## HfO4Si (space group I4_1/amd), vacancy–hydrogen defect pair (V_O–H_i), charge -2, C1 symmetry
HSE06 at r2SCAN's lattice results
shortest H–Hf bond length at the defect (96-site supercell, single k-point): 1.845 angstrom

## O/Ru(0001) at θ = 1/4 ML, hcp hollow sites, (2×2), band of the antisymmetric Pt-C stretch of CH3 bonded to Pt (one mode per cell) at the reacting site after the step Pt(MeCp)Me3 → Pt(MeCp)Me2* + Me*, 1.0 nm² cell
DFT (PBEsol) results
remark: not checked against measurements; the product may have lower forms
IR intensity per cell from the dynamic dipole normal to the surface: 0.2 km/mol

## amorphous multicomponent oxide with In, Ga and Zn cations in a mole ratio of 2:1:1, O atom (bonded to 2 In and 2 Zn at 1.99 to 2.23 Å), defect-free, quenched sample 8
HSE06 on r2SCAN geometries results
remark: such values missed their lab check; a learned potential made the glass; the sign means little, as η is near 1
¹⁷O C_Q: -1.85 MHz

## reaction HfCp2(NH)Cl* → HfCp2Cl* + NH* on Hf/N-terminated HfN(100)
RPBE//rev-vdW-DF2 results
remark: this method puts whole depositions too far uphill
surface reaction energy ΔE, each adsorbate in its own cell: 1.08 eV

## m-O2Zr, sulfur substitutional on oxygen (SO), charge -1, spin 1/2, on the O site with 3 Zr at a mean 2.09 Å, about C1 symmetry, nucleus: Zr with 7 O at 2.06 to 2.30 Å, 5.63 Å from the atom with the most spin
DD-PBE0 on HSE06 geometries results
remark: not checked against measurements
C_Q(⁹¹Zr): -25.1 MHz

## ZnSnO3 (amorphous), reaction Sn-O + H2 → Sn-H + H-O of one molecule with one Sn-O bond, at one 2.11 Å bond picked for a low transition state, with the attacked Sn bonded to 6 O, and the leaving O to 1 Zn and 2 Sn at angles of 116° and 133° to the bond, in the product
r2SCAN+rVV10 results
remark: a learned potential made the glass; other bonds change too; reducing the cations instead may be far more favourable; the molecule falls apart with no barrier
leaving-group distance d(Sn–O_lg) at the attacked Sn: 3.13 angstrom
Sn···H separation of the attacked centre and the guest molecule's attacking atom: 1.83 angstrom
distance between the molecule's attacking and transferred hydrogen atoms: 3.22 angstrom
distance of the transferred hydrogen atom from the leaving oxygen atom: 0.99 angstrom

## HCO adsorbed on Mo(321) precovered with 1.8 acac per nm², 1.67 nm² cell, acac: acetylacetonate
rev-vdW-DF2 results
remark: the layer has a lower arrangement that the search missed
d(C_ads–Mo_surf), shortest: 2.12 angstrom
d(O_ads–Mo_surf), shortest: 2.06 angstrom
d(C–H) in the adsorbate: 1.11 angstrom
d(C–O) in the adsorbate: 1.44 angstrom

## interstitial O near the interface of amorphous ZrO2 on amorphous Al2O3, 5.3 Å into the amorphous ZrO2 from interface 1, bonded to 3 Zr at charge +2, bonded to 3 Zr at charge -2
hybrid DFT (HSE06) results
remark: one site in one model; not converged with the cell's size; its depth differs with its charge; this method missed its lab check
U_eff (q = -1): -1.19 eV

## fluorinated monoclinic HfO2(-111), with 18.3 F per nm², C atom (bonded to 3 H and N; 1.7 Å above the adsorbate-free surface's top heavy atom) of intact adsorbed HfCp(NMe2)3, coverage 0.76 per nm²
r2SCAN+rVV10 results
remark: the surface is metastable, as it has a lower form; a bond of the surface opens
minimum bond distance r_min(C–H): 1.09 angstrom
length of the longest carbon–hydrogen bond: 1.10 angstrom
d_C-N: 1.45 angstrom

## (0001)-oriented hexagonal La2O3 with a hydroxylated surface (OH coverage: 10.0 nm⁻²), band of the symmetric La-O stretch of OH bonded to Hf and two La (mixed with the skeletal bend at Hf bonded to three Cl and three O; one mode per cell) at the reacting site after the step O-H* + HfCl4 → O-HfCl3* + HCl, 1.2 nm² cell
rev-vdW-DF2 results
remark: one of several forms of this termination; the product may have lower forms
average bond length for the stretching mode: 2.531 angstrom

## missing nitrogen atom with 2 added fluorine atoms near the Al0.25Ga0.75N(0001)/Al2O3 interface, 1.5 Å into the Al0.25Ga0.75N from interface 1, the Ga face, (0001), of Al0.25Ga0.75N against Al2O3
TASK results
remark: one site in one model; a metastable level in HSE06; includes a wider rearrangement of the stack; the same calculation in HSE06 missed its lab check
E(+1/0) − E_V, with E_V of Al0.25Ga0.75N: 3.09 eV
E(0/-1) − E_V, with E_V of Al0.25Ga0.75N: 2.26 eV

## Br-transfer step from adsorbed AlBr2 to the W(110) surface, AlBr2* → AlBr* + Br*
harmonic transition-state theory on optB88-vdW//rev-vdW-DF2 results
remark: the same calculation in rev-vdW-DF2 missed its lab check on barriers; a bond is so stretched that an adsorbate may be little more than its pieces
log10 of the forward rate constant in s⁻¹ at 200 °C: 12.3
log10 of the forward rate constant in s⁻¹ at 300 °C: 12.3
log10 of the forward rate constant in s⁻¹ at 400 °C: 12.4

## amorphous multicomponent oxide with In, Ga and Zn cations in a mole ratio of 1:1:2, O atom (neighbours Zn at 1.87 Å (which has 3 O), Zn at 1.94 Å (4 O), Zn at 1.94 Å (5 O); 3.26 Å from the defect) at an O vacancy holding one H (charge -1; as H on metal; the missing O was bonded to 2 In and 2 Zn; nearest metals Zn at 1.7 Å, Zn at 2.0 Å, In at 2.1 Å, In at 2.1 Å and In at 3.1 Å)
r2SCAN ΔSCF results
remark: not checked against measurements; a learned potential made the glass; it may ionize in a larger cell; metals trap two of the electrons, and in HSE06 such forms are almost never as stable as charge +1; without the cell's charged background, about 0.2 eV higher per unit of positive charge
core-electron binding energy shift ΔCEBE of O 1s from the O mean in the defect-free film: -1.05 eV

## Zn2SnO4 (P4122), with 12.5% of Zn replaced by Ge (3.1 × 10^21 cm^-3), periodic array of neutral dopants, site beside 4 O, at the undoped r2SCAN lattice, site symmetry 2, no spin-orbit coupling
TASK on r2SCAN geometries results
remark: not checked against measurements; another form is close in energy, and other methods may prefer it
calculated occupied–unoccupied gap of the doped cell on the sampled k-grid: 1.155 eV

## Nb4N3 (space group I4/mmm), V migration by the vacancy mechanism, on Nb's site, paired with a vacancy of Nb
RPBE on r2SCAN geometries results
remark: the same calculation in r2SCAN missed its lab check
activation energy of diffusion at a fixed vacancy concentration: 3.05 eV

## substitutional fluorine impurity (F_O) in an amorphous oxide of In and Zn in the atomic ratio 1:5, at an O site originally bonded to Zn at 1.96 Å, Zn at 1.99 Å, Zn at 2.01 Å, Zn at 2.09 Å
HSE06 (relaxed in HSE06) results
remark: a learned potential made the glass; not checked against measurements; one site in one model; one of its charges may have a lower form; includes a lasting rearrangement of the glass
E_c − ε(+/-): -1.33 eV

## CpTa(CO)4 + HBr gas-phase protolysis to TaBr(CO)4 + CpH
transition-state theory with Eckart tunneling on PBE0-D3(BJ)//ωB97X-D3(BJ) results
remark: the same calculation in ωB97M-V missed its lab check on rates
log10(k_∞/cm³ molecule⁻¹ s⁻¹) at 100 °C: -32.4
log10(k_∞/cm³ molecule⁻¹ s⁻¹) at 200 °C: -28.5
log10(k_∞/cm³ molecule⁻¹ s⁻¹) at 300 °C: -25.9
log10(k_∞/cm³ molecule⁻¹ s⁻¹) at 400 °C: -24.0

## SnSSe (S/Sn/Se, bottom to top) atop monolayer SnS2, AbC CaB stacking, sites lettered from the bottom, anions in capitals, strained to a common lattice
DFT (LDA) results
remark: not checked against measurements
ΔE relative to AbC AbC stacking: 87.71 meV per unit cell
interlayer distance between facing atomic planes: 3.615 angstrom
electrostatic potential jump from the vacuum below to the vacuum above: 285.8 mV

## oxygen vacancy (V_O) in amorphous indium silicon zinc oxide with In:Si:Zn = 3:1:2
HSE06 (relaxed in HSE06) results
remark: a learned potential made the glass; probably too shallow; leaves out levels buried in the valence band; some of its traps are shallow in r2SCAN, and may ionise in a larger cell
inter-site standard deviation of the occupied defect-state Kohn-Sham eigenvalue, charge 0: 0.33 eV

## amorphous oxide of Ga and Zn in the atomic ratio 1:2, O atom (bonded to 4 Zn; 2.99 Å from the defect) at an O vacancy holding one H (charge -1; as H on metal; the missing O was bonded to 1 Ga and 3 Zn; nearest metals Zn at 1.7 Å, Ga at 1.9 Å, Zn at 1.9 Å, Zn at 2.0 Å and Zn at 3.5 Å)
DFT (r2SCAN) results
remark: such values missed their lab check; a learned potential made the glass; it may ionize in a larger cell; metals trap two of the electrons, and in HSE06 such forms are almost never as stable as charge +1
¹⁷O C_Q: -2.45 MHz
asymmetry parameter of the nuclear quadrupole interaction: 0.76

## bare Co(0001), C atom (bonded to H and 2 N; C-N 1.33 to 1.35 Å) of intact adsorbed 1,2,4-triazole, coverage 1.19 per nm²
PBEsol ΔSCF on r2SCAN+rVV10 geometries results
remark: not checked against measurements
core-level C 1s binding-energy shift (relative to C bonded to H and 2 N in gaseous triazole, 1.32 and 1.36 Å from its heavy neighbours, after adding the adsorbate-free surface's work function): -1.28 eV

## amorphous oxide of In and Ga in the atomic ratio 1:2, Ga atom (bonded to 4 O; 3.72 Å from the defect) at an O vacancy (charge +2; the missing O was bonded to 1 In and 2 Ga; nearest metals Ga at 2.0 Å, Ga at 2.3 Å, In at 2.5 Å, Ga at 2.9 Å and Ga at 3.1 Å)
DFT (r2SCAN) results
remark: such values missed their lab check; a learned potential made the glass
⁷¹Ga NMR quadrupolar coupling parameter C_Q: -29.0 MHz
asymmetry parameter of the nuclear quadrupole interaction: 0.67

## AlH(CH3) adsorbed on Al/Co-terminated CoAl(110) precovered with 6.6 CH3 per nm², 0.91 nm² cell
RPBE//rev-vdW-DF2 results
remark: the same calculation in rev-vdW-DF2 missed its lab check on clean surfaces; the layer rearranges into a higher form than its reference, and a lower one may exist
E_f relative to Al(s) and CH4(g): -0.04 eV
change in adsorption energy relative to the clean surface (positive = weaker binding): 1.08 eV

## reaction 27 HfSi(s) + Hf(CH3O)(MeCp)2(CH3)(g) → 27/2 HfSi2(s) + 1/2 HfO2(s) + 14 HfC(s) + 10 H2(g)
optB88-vdW//rev-vdW-DF2 results
remark: this method missed its lab check, putting depositions too far uphill
reaction energy (electronic): -9.36 eV
ΔG at 200 °C with each gas at 1 bar: -16.67 eV
ΔG at 300 °C with each gas at 1 bar: -17.63 eV
ΔG at 400 °C with each gas at 1 bar: -18.65 eV

## reactant complex of the gas-phase abstraction SiH(N(CH3)2)3 + Cl → SiH(N(CH2)(CH3))(N(CH3)2)2 + HCl, doublet
ωB97X-D3(BJ) results
ΔS with respect to the free reactants at 298 K and 1 bar: -118.1 J/(mol K)
length of the extra silicon-chlorine bond connecting the two reaction partners: 3.06 angstrom
Mayer bond order (MBO) of the additional Si–Cl bond linking the reactants: 0.13
length of the extra nitrogen-chlorine bond connecting the two reaction partners: 2.41 angstrom
Mayer bond order (MBO) of the additional N–Cl bond linking the reactants: 0.42
sum of Hirshfeld atomic charges Σq over the fragment from reactant 1: 0.27 e

## cleavage of SiH3CH3* into SiH2CH3* and H* on the (111) face of Ni/Si-terminated NiSi predosed with 0.6 iPr-dad per square nanometre, 1.54 nm² cell, iPr-dad: 1,4-diisopropyl-1,4-diazabutadiene
harmonic transition-state theory on optB88-vdW//rev-vdW-DF2 results
remark: the same calculation in rev-vdW-DF2 missed its lab check on clean surfaces' barriers; an adsorbed state may be short-lived; the saddle is mainly another motion than the bond's breaking
log10 of the forward rate constant in s⁻¹ at 200 °C: 8.5
log10 of the forward rate constant in s⁻¹ at 300 °C: 9.0
log10 of the forward rate constant in s⁻¹ at 400 °C: 9.3

## zirconium at the Σ9 (221)[1-10] symmetric tilt grain boundary in fcc rhodium, substituting for Rh 0.6 Å from the boundary plane, one solute atom per 0.87 nm²
DFT (r2SCAN) results
remark: this method missed its lab check
ΔE_seg (bulk Rh substitutional reference, negative = exothermic segregation): 0.23 eV

## AlIr (space group Pm-3m), bound Ar–vacancy pair, with the vacancy on the Ir site,, Ar next to 8 Al and 6 Ir
DFT (r2SCAN) results
remark: the real crystal is probably full of vacancies, unlike this ideal one
shortest argon-aluminum distance: 2.64 angstrom
shortest argon-iridium distance: 3.06 angstrom
d(Ar–V_Ir) with the vacancy at the nearest ideal Ir site: 0.00 angstrom

## amorphous SiO2 surface with 4.1 fluorine atoms per square nanometer, etch step (*O)SiF3 + FNO(g) → *ONO + SiF4(g) (FNO breaking the last Si-O back bond; once the site has reacted with 2 HF), at the Si that starts bonded to F at 1.56, F at 1.57, F at 1.57 and O at 1.60 Å, whose 1.60 Å bond breaks, 1.45 nm² cell
transition-state theory on r2SCAN+rVV10 results
remark: this method missed its lab check on barriers; a lower path may exist; one patch of a glass that a learned potential made; one site of one small amorphous model; the products lie above the transition state; the surface is metastable, as it has a lower form
log₁₀[r(1 Torr, 25 °C)/s⁻¹] for reaction from the gas phase (r per free site): -2.1
log₁₀[r(1 Torr, 250 °C)/s⁻¹] for reaction from the gas phase (r per free site): -1.1
log₁₀[r(1 Torr, 600 °C)/s⁻¹] for reaction from the gas phase (r per free site): -0.4
log₁₀ of the surface reaction rate constant k (s⁻¹) from the adsorbed state at 25 °C: 2.4
log₁₀ of the surface reaction rate constant k (s⁻¹) from the adsorbed state at 250 °C: 5.8
log₁₀ of the surface reaction rate constant k (s⁻¹) from the adsorbed state at 600 °C: 7.6

## amorphous InGaZnO4 (cooled at 270 K/ps), O atom (bonded to 3 In and 1 Zn; 2.63 Å from the defect) at an O vacancy with one H 3.0 Å away (charge -1; as H on metal; the missing O was bonded to 1 In, 1 Ga and 1 Zn; the metals nearest to the vacant site are Zn at 1.6 Å, In at 2.0 Å, Ga at 2.5 Å, Zn at 3.1 Å and Zn at 3.5 Å)
DFT (r2SCAN) results
remark: such values missed their lab check; a learned potential made the glass; it may ionize in a larger cell; metals trap two of the electrons, and in HSE06 such forms are almost never as stable as charge +1; includes a lasting rearrangement of the glass
¹⁷O C_Q: 2.32 MHz
asymmetry parameter of the nuclear quadrupole interaction: 0.73

## O interstitial in amorphous In-Zn-O (In:Zn = 1:1), at a site where it rests at charge 0 as a peroxide ion, with O bonded to Zn at 1.99 Å, In at 2.13 Å, Zn at 2.46 Å, and O bonded to Zn at 1.94 Å, In at 2.42 Å
DD-PBE0 results
remark: a learned potential made the glass; not checked against measurements, and a related check on crystals missed; a single hole may be bound too weakly; one site in one model; a lower form of another sort isn't counted
E_c − ε(0/-): 0.73 eV
ε(0/-) − E_v: 1.82 eV

## AlN(10-10), with one F on each top Al and one H on each top N, etch step *NH + HCl(g) → Cl (on 1 Al) + *NH-H (HCl splitting its H-Cl bond), 0.93 nm² cell
r2SCAN+rVV10 results
remark: charges from the smooth valence density
partial charge (Bader) on the reacting aluminum at the transition state: 2.45 e
partial charge (Bader) on the reacting nitrogen at the transition state: -1.95 e
partial charge (Bader) on the reacting chlorine at the transition state: -0.67 e
partial charge (Bader) on the reacting hydrogen at the transition state: 0.46 e